Simulation summary

We ran DFT-HSE06 on the point defect N_O in polar orthorhombic HfO2 [Pca21] (charge +2, spin 1/2, on the O site with 3 Hf at a mean 2.10 Å, about C1 symmetry, nucleus: Hf with 6 O at 2.05 to 2.20 Å and 1 N at 2.20 Å, 2.2 Å from the atom with the most spin) (remark: the electron may be partly the host's own; the isotropic part lacks core polarization) and found that its isotropic ¹⁷⁷Hf hyperfine coupling a is -13.9 MHz and its axial ¹⁷⁷Hf hyperfine coupling b (A∥ = a + 2b) is -0.23 MHz.

When the C_O–H_i pair in HfZrO4 [Pc] (polar orthorhombic phase, Hf and Zr in alternate (001) planes, charge 0, spin 1/2, on the O site with 2 Hf and 1 Zr at a mean 2.11 Å, about C1 symmetry, nucleus: Hf with 6 O at 2.05 to 2.23 Å, 1 C at 2.29 Å and 1 H at 2.48 Å, 2.29 Å from the atom with the most spin) is calculated with DFT-HSE06 (remark: this charge is never the stable one; the isotropic part lacks core polarization), the isotropic ¹⁷⁷Hf hyperfine coupling a is 105 MHz and the axial ¹⁷⁷Hf hyperfine coupling b (A∥ = a + 2b) is 13.4 MHz.